Formula & Symmetry & Case & Functional & Remark & Result \\
\hline
F-covered NiAl(110) at a coverage of 13.0 F atoms/nm², starting from the clean surface & - & surface unit cell of 0.92 nm² & r2SCAN+rVV10 & a rebuilt layer, which a real surface needn't reach; this method missed its lab check on level shifts & electron work function 4.49 eV; work function change upon surface modification -0.39 eV \\
initially bare Pd(110), after adsorbing 4.7 Cl per nm² & - & 0.86 nm² cell & rev-vdW-DF2//r2SCAN+rVV10 & its electronic state is in doubt; r2SCAN+rVV10 missed its lab check on level shifts; r2SCAN+rVV10's magnetism here may be an artefact & electron work function 5.99 eV; work function change upon surface modification 0.96 eV \\
Mo & Im3̄m, no. 229 & freestanding NW (wire axis ∥ [111], D = 0.6 nm), 5-atom repeat unit & PBEsol on rescaled r2SCAN geometries & this method missed its lab check on elements' work functions & Φ 4.20 eV \\
H/NiSi(111) adlayer system with atomic H on the mixed Ni/Si termination & - & 1.16 nm² surface supercell & rev-vdW-DF2 & - & work function at an adsorbate density of 0.9 nm⁻² 4.91 eV; mean Bader partial charge summed over each adsorbate, at 0.9 adsorbates per square nanometer -0.62 e; work function at an adsorbate density of 2.6 nm⁻² 4.91 eV; mean Bader partial charge summed over each adsorbate, at 2.6 adsorbates per square nanometer -0.62 e; work function at an adsorbate density of 5.2 nm⁻² 4.95 eV; mean Bader partial charge summed over each adsorbate, at 5.2 adsorbates per square nanometer -0.63 e \\
MoP (molybdenum phosphide) & P6̄m2, no. 187 & freestanding NW (wire axis ∥ [21̄1̄0], D = 0.58 nm), 6 atoms per unit cell, composition Mo₃P₃ & PBEsol on rescaled r2SCAN geometries & this method missed its lab check on elements' work functions & Φ 4.30 eV \\
Co & Fm3̄m, no. 225 & freestanding NW (wire axis ∥ [111], D = 0.56 nm), 14-atom repeat unit & DFT (PBEsol) & this method missed its lab check on elements' work functions & Φ 4.10 eV \\
Mo₂N (molybdenum nitride) & I4₁/amd, no. 141 & unsupported 0.4-nm-thick nanosheet with (001) faces, made, thickness of 6 atomic planes & DFT (r2SCAN) & this method missed its lab check on elements' work functions & Φ 3.46 eV \\
F/Ru(0001) with 5.3 F atoms nm⁻² adsorbed on the originally clean surface & - & surface unit cell of 0.76 nm² & rev-vdW-DF2//r2SCAN+rVV10 & r2SCAN+rVV10 missed its lab check on level shifts & electron work function 5.99 eV; work function change upon surface modification 0.76 eV \\